Computed values

- hydroxylated α-cristobalite SiO2(101) (single silanols, 4.9 OH/nm²), band of the bend of OH bonded to Si (mixed with the Si-O stretch of OH bonded to Si; bend of OH bonded to Hf and Si; the higher in wavenumber of 2 such; one mode per cell) at the reacting site after the step Hf-O-H* + AlMe3 → Hf-O-AlMe2* + CH4 (earlier: HfCl4 binds at O-H and loses Cl as HCl, then H2O replaces the grafted group's Cl with OH, releasing HCl (three times)), slab model with a cell area of 1.6 nm²: r2SCAN+rVV10 (remark: the product may have lower forms) portion of the band attributable to the stated motion 40 %
- clean Rh(111) surface after uptake of 4.0 F atoms/nm², reaction F(g) → F(surface), in-plane supercell area: 0.75 nm2: rev-vdW-DF2//r2SCAN+rVV10 (remark: r2SCAN+rVV10 missed its lab check; r2SCAN+rVV10's magnetism here may be an artefact) mean energy change of the reaction on going from zero to this coverage -3.76 eV
- anatase TiO2(001) fluorinated with 4.7 terminal F nm⁻², with 1.6 O nm⁻² each exchanged for 2 F, removal of one surface atom as TiF4(g), in-plane supercell area: 1.28 nm2: RPBE//r2SCAN+rVV10 (remark: not checked against measurements; a rebuilt layer, which a real surface needn't reach; an upper bound) lowest-energy removal cost among the sites examined, any ligands taken off the surface 2.55 eV
- uncoated hexagonal La2O3 (0001), ordered monolayer of the amine C4H11N (R-NH2 → RNH2*, R = butyl): rev-vdW-DF2 (remark: this kind of calculation missed its lab check) most stable coverage by energy per molecule (among 2.99, 3.74 and 4.99) 2.99 molecules/nm²
- pristine Al(111) surface, reaction BCl3 → BCl2* + Cl* (dissociative adsorption), 1.10 nm² simulation cell: RPBE//r2SCAN+rVV10 (remark: not checked against measurements) reactant adsorption energy (negative if bound) 0.30 eV, reaction energy from separated reactants to product 0.15 eV, energy of reaction from isolated reactants to product, at the best site identified 0.01 eV
- (001) face of monoclinic HfO2, reconstructed while bare and then modified by replacing O with 2 F at 2.8 per nm², recoil ejection of HfF from the surface, 21.16 eV outward normal kick, whole HfF moiety with shared ligands, anchored by 4 Hf-O, 1 Hf-F and 1 F-Hf bonds, Hf 1.21 Å below the highest atom, 1.06 nm² cell, 0 K, 1 trajectory: r2SCAN molecular dynamics outgoing polar angle θ_out of HfF2O at the point of escape 19 degrees, in-plane COM kinetic energy of the outgoing HfF2O as it escapes the surface 0.25 eV, internal kinetic energy E_kin,int of HfF2O on clearing the surface 1.19 eV, lattice kinetic energy as the departing HfF2O clears the slab 2.69 eV, maximum substrate atom displacement at the moment of HfF2O escape 2.96 Å
- tetragonal niobium phosphide (space group I41md), free-standing (112) slab, 0.66 nm thick,, 6-atomic-layer slab with inequivalent surfaces, ordered H overlayer adsorbed on the Nb-terminated top at a coverage of 3.4 atoms nm⁻², current in the [1-10] direction at 300 K: r2SCAN meta-GGA (remark: not checked against measurements; very sensitive to the Fermi level) G_ball/W (ΔEF = -0.2 eV) 1.08 G₀/nm, G_ball/W (ΔEF = -0.1 eV) 1.88 G₀/nm, G_ball/W (ΔEF = +0.1 eV) 3.58 G₀/nm, G_ball/W (ΔEF = +0.2 eV) 4.07 G₀/nm
- InF3(01-12), reaction In(N2H4)* + N2H4(g) → In(N2H4)2* at a top In atom (originally bonded to 6 F), in-plane supercell area: 1.17 nm2: rev-vdW-DF2//r2SCAN+rVV10 (remark: not checked against measurements; a state may be metastable) ΔE_rxn for the ligand-uptake step -1.34 eV
- gallium arsenide, (Ga_As–Si_As) defect complex, charge +1, spin 1, about Cs symmetry, nucleus: Ga with 3 As at 2.42 to 2.45 Å and 1 Ga at 2.55 Å, 2.55 Å from the atom with the most spin, mean of 2 alike: PBEsol on HSE06 geometries (remark: the ground state is unsure; a mean over unlike nuclei or directions; not a gapped ground state in this method; the isotropic part lacks core polarization) A_iso(⁶⁹Ga) 66.9 MHz, ⁶⁹Ga anisotropic hyperfine parameter b (A∥ = a + 2b) 22.2 MHz
- HF-induced Si-Br cleavage in SiH2(SiH3)-Br (halogen-etched Si cluster model, aqueous), associative pathway, 3 additional explicit waters, etchant concentration 1 mol/L: PBE0-D3(BJ)/SMD//B3LYP-D4 (remark: this method missed its lab check; no saddle was found, so a constrained structure stands in for it) ΔG of TS2 vs. separated reactants (Si–Br cleavage, 25 °C) 4.7 kJ/mol
- a-InGaZnO (In:Ga:Zn = 1:3:2), interstitial H (charge 0; as H on metal; nearest metals Zn at 1.6 Å, Ga at 2.5 Å, Zn at 2.8 Å, Ga at 3.0 Å and In at 3.2 Å): HSE06 hybrid DFT (remark: not checked against measurements; a learned potential made the glass; the structure isn't a minimum in HSE06) energy relative to the average of the two neighboring charge states, positive if this configuration is never stable, with only the hydride counted at -1 2.03 eV
- a-WO3, reaction W-O + H2O → W-OH + H-O of one molecule with one W-O bond, at a representative 1.69 Å bond between W and O, attacked W bonded to 5 O, the O that leaves bonded to 1 W: r2SCAN+rVV10 (remark: a learned potential made the glass; its cells are open ones, with large voids) calculated supercell bandgap at the Γ point prior to insertion of the molecule 2.77 eV, calculated band gap Eg of the simulation cell (Γ point, pre-reactive complex) 2.78 eV
- β-Ga2O3 (space group C2/m), Bi on Ga's site, charge +1, spin 1/2, on the Ga site with 6 O at a mean 2.00 Å, about Cs symmetry, nucleus: O with 3 Ga at 1.89 to 2.13 Å and 1 Bi at 2.20 Å, 2.2 Å from the atom with the most spin: PBEsol on HSE06 geometries (remark: the sign means little, as η is near 1) ¹⁷O quadrupole coupling constant -1.77 MHz
- alpha-alumina (space group R-3c), W_i defect, spin magnetic moments of 0 and 1 μB in charge states +4 and +3, respectively: DD-r2SCAN (remark: the same atoms are lower as another defect; a lower electronic state was found; one charge is never the lowest (negative U); the spin is unsure; it has rearranged away from the named sites; such values missed their lab check) vertical emission energy for radiative capture of an electron by the defect in charge state +4 4.91 eV, vertical photoionization energy for electron emission from charge state +3 7.50 eV, vertical PL energy, valence band hole captured by the defect at q = +3 2.65 eV, vertical photoionization energy for hole emission from charge state +4 5.23 eV
- hexagonal palladium silicide (space group P-62m), Co_i defect: optB86b-vdW on r2SCAN geometries (remark: not checked against measurements) solution energy of Co relative to bulk Co 1.16 eV
- hexagonal pentatitanium trisilicide (space group P63/mcm), interstitial beryllium (Be_i) diffusion: r2SCAN meta-GGA local magnetic moment on Be in the most stable configuration 0.01 μB, relaxation volume Ω_rel of the lowest-energy state 7.2 Å^3, closest Be-Ti contact in the lowest-energy structure 2.35 Å
- CoSi2 (space group Fm-3m), free-standing 1.24 nm thick (100) film, 9 atomic layers, both faces Si-terminated, with 7.1 O atoms/nm² adsorbed in an ordered layer on the top face, 300 K, current along [011]: PBEsol on rescaled r2SCAN geometries (remark: not checked against measurements) width-normalised Sharvin conductance GSh/W 9.61 G₀/nm, Sharvin conductance per unit area 0.600 ×10¹⁵ S/m², ratio of ballistic conductance per cross-sectional area to that of the bulk 0.747, conductivity relative to bulk at the same constant relaxation time 0.483, majority-spin fraction of the ballistic conductance 52 %, ballistic conductance relative to the clean film along the same crystal direction 0.717
- reaction Ru(dmbd)(CO)3* + O* → Ru(CH3C(CH2)C(CH2)CH2)(CO)3* + OH* on Ru(10-15) precovered with 5.9 O per nm², 1.69 nm² cell, dmbd: 2,3-dimethylbutadiene: r2SCAN+rVV10//rev-vdW-DF2 (remark: the same calculation in rev-vdW-DF2 missed its lab check on clean surfaces' barriers; the search may have missed a lower arrangement of the layer; the clean surface was searched harder than the layer; it binds differently on the clean surface; the clean surface's cell may differ in width) ETS(covered) − ETS(clean), both relative to the gas phase 2.49 eV
- a-HfO2/a-SiO2 capacitor with TiN(001) top and bottom electrodes and an extra 1.7 O atoms per nm², Ti atom (bonded to 5 N at 2.05 to 2.13 Å; 2.2 Å from the defect's centre; 4.2 Å into the electrode from the electrode's outer plane against the amorphous HfO2) at an N vacancy (4.2 Å into the electrode from the electrode's outer plane against the amorphous HfO2) in a stack: LAK ΔSCF on r2SCAN geometries (remark: atoms' shifts narrowly missed their lab check; one small model of the interface; the stack has a lower, rebuilt form) Ti 2p3/2 XPS peak position in binding energy (EF = 0, calibrated to one measured peak) 454.77 eV, Ti 2p core-level shift (CLS) referenced to the mean binding energy within the electrode in the absence of the defect -0.23 eV
- amorphous In-Ga-Zn oxide (In:Ga:Zn = 3:2:1), In atom (bonded to 5 O; 3.94 Å from the defect) at an O vacancy (charge +2; the missing O was bonded to 1 In, 2 Ga and 1 Zn; nearest metals In at 2.3 Å, Ga at 2.3 Å, Ga at 2.4 Å, Zn at 2.9 Å and Ga at 3.0 Å): r2SCAN meta-GGA (remark: such values missed their lab check, which had only other elements; a learned potential made the glass) ¹¹⁵In quadrupole coupling C_Q (eQV_zz/h) -324 MHz, quadrupole asymmetry parameter η 0.76
- CoCp(CO)2 adsorbed on bare β-Si3N4(0001), coverage 0.67 per nm², intact: r2SCAN+rVV10 (remark: not checked against measurements; the surface is metastable, as it has a lower form) E_slab+ads − E_slab − E_ads,free -6.39 eV
- adsorbate-free RuAl(110), ordered monolayer of the carboxylic acid C9H18O2 (R-COOH → RCOO* + ½ H2, R = octyl), coverage 3.19 molecules nm⁻², 2 per surface cell: optB88-vdW on rev-vdW-DF2 geometries (remark: not checked against measurements; r2SCAN+rVV10's magnetism here may be an artefact; noisy by about 0.05 eV) work function of the bare surface 4.92 eV
- ligand substitution in water (C5H7NO4²⁻ + [Fe(H2O)6]³⁺ ⇌ [Fe(C5H8NO4)(OH)(H2O)3]⁺ + 2 H2O), ligand, in any protonation state: L-glutamate: PBE0-D3(BJ)/SMD//B3LYP-D4 with no outer waters (remark: the same calculation in ωB97M-V/SMD missed its lab check; the method's mean absolute error on like measurements is 10.0 log units) lg K for complex formation at 25 °C 35.6
- gaseous In(C5Me5)Me2, name: dimethyl(pentamethylcyclopentadienyl)indium: binary-encounter-Bethe (BEB) theory on G0W0 levels//ωB97X-D3(BJ) (remark: not checked against measurements) electron kinetic energy at the ionisation cross-section peak (E_peak) 70 eV